Calculated properties

Within LAK on r2SCAN geometries, the 108 O atoms in a-In2O3 (defect-free, melt-quenched sample 6) (remark: such values missed their lab check; a learned potential made the glass) is found to have a mean size of the quadrupole coupling C_Q of ¹⁷O (over all) of 2.82 MHz, a mean size of the quadrupole coupling C_Q of ¹⁷O (over the 31 bonded to 3 metals) of 4.41 MHz and a mean size of the quadrupole coupling C_Q of ¹⁷O (over the 76 bonded to 4 metals) of 2.18 MHz. Within r2SCAN with semicore states, amorphous In-Ga-Zn oxide (In:Ga:Zn = 4:1:1) (defect-free) (remark: such values missed their lab check; a learned potential made the glass) is found to have a mean size of the quadrupole coupling C_Q of ¹⁷O (mean over 7 quenched samples) of 3.27 MHz, a mean size of the quadrupole coupling C_Q of ¹⁷O (lowest of 7 quenched samples) of 2.97 MHz, a mean size of the quadrupole coupling C_Q of ¹⁷O (highest of 7 quenched samples) of 3.57 MHz, a scatter (1σ) of the mean size of the quadrupole coupling C_Q of ¹⁷O (over 7 quenched samples) of 0.19 MHz, a mean size of the quadrupole coupling C_Q of ⁶⁷Zn (mean over 7 quenched samples) of 23.0 MHz and a mean size of the quadrupole coupling C_Q of ⁶⁷Zn (lowest of 7 quenched samples) of 17.7 MHz.